monoclinic Ni2OsIr2 in C2/m, monoclinic was studied in r2SCAN, where its ratio of the second-greatest to the greatest of the three principal plasma energies equals 0.88, its share of sunlight that a flat surface absorbs equals 27 %, its transmittance of daylight through a film 10 nm thick equals 7 %, its plasmonic quality −ε1/ε2 at 633 nm equals 0.20, its reflectance at 633 nm equals 71 % and its contrast of the reflectance between polarisations at 633 nm equals 4 points.